Calculated properties

compound	symmetry	case	functional	computed smallest valence-to-conduction band gap at the same k-point [eV]
BaO3	Aea2, orthorhombic	at a pressure of 2.5 GPa	PBE0+SOC	5.496